formula  space group  system  method  remark  result  observed
NbTi3O8  Pmm2  -  GGA-PBEsol  -  average volume per atom 17 Å3/atom  -
InS  P63/mmc  input structure: wurtzite (B4)  rev-vdW-DF2  doubtful: it includes the strain energy of another functional's geometry  formation energy per atom -0.4 eV per atom  InS (Pnnm): formation enthalpy = -138.1 kJ/mol (298.15 K)
YScAl4N6  Cm  fixed YScGa4N6 cell  r²SCAN  -  hole effective mass (harmonic mean over directions) 1.485 m_e  -
Ti2TaNbRu4  P4/mmm  [110] axis strained uniaxially by +2%  GGA-PBE  -  strain energy 2.248 meV atom⁻¹; applied uniaxial stress (σ > 0 for tension) 2.296 GPa  -